crystal	method	minimum bond length from adsorbed-species molybdenum to surface nitrogen [angstrom]	shortest adsorbate-surface Mo-Mo bond length [angstrom]	minimum bond length from adsorbed-species carbon to surface molybdenum [angstrom]	minimum bond length from adsorbed-species oxygen to surface molybdenum [angstrom]	minimum bond length from adsorbed-species nitrogen to surface molybdenum [angstrom]	maximum Mo-C bond length within the adsorbate [angstrom]
Mo(NH)(CO)3 on Mo/N-terminated β-Mo2N(001)	rev-vdW-DF2	2.16	2.63	2.10	2.18	2.11	2.21